{"formula": "Mg2In", "sg": "P-1", "xc": "r2SCAN", "C24 [GPa]": 1.1, "C25 [GPa]": 0.4, "C26 [GPa]": -0.4, "C34 [GPa]": 0.0, "C35 [GPa]": 0.2, "C36 [GPa]": 0.2}
{"formula": "Ba3Ga2Al4", "sg": "C2/m", "xc": "r2SCAN", "C46 [GPa]": -6.3}
{"formula": "C9H9Cl2NO", "sg": "#2", "xc": "r²SCAN+rVV10", "C24 [GPa]": -1.8, "C25 [GPa]": 1.1, "C26 [GPa]": 2.0, "C34 [GPa]": -2.6, "C35 [GPa]": 4.6, "C36 [GPa]": 2.0}
{"formula": "La5Se6", "sg": "#12", "xc": "r²SCAN+rVV10", "C44 [GPa]": 46.5, "C55 [GPa]": 46.7, "C66 [GPa]": 31.6, "C15 [GPa]": -21.4, "C25 [GPa]": 20.1, "C35 [GPa]": -0.7}
{"formula": "MoCa2O4", "sg": "#61", "xc": "r²SCAN+U", "C44 [GPa]": 65.7, "C55 [GPa]": 63.4, "C66 [GPa]": 82.0}
{"formula": "MnY2SbO7", "sg": "#74", "xc": "r²SCAN+U", "remark": "elastically unstable", "C44 [GPa]": -22.1, "C55 [GPa]": 103, "C66 [GPa]": 65.5}
{"formula": "Dy3InN", "sg": "Pm-3m", "xc": "r2SCAN", "C11 [GPa]": 198, "C12 [GPa]": 44.7, "C44 [GPa]": 68.5}
{"formula": "Au2Pd4La3", "sg": "#12", "xc": "r2SCAN", "C11 [GPa]": 95.3, "C12 [GPa]": 89.0, "C13 [GPa]": 73.5, "C22 [GPa]": 134, "C23 [GPa]": 86.7, "C33 [GPa]": 93.9}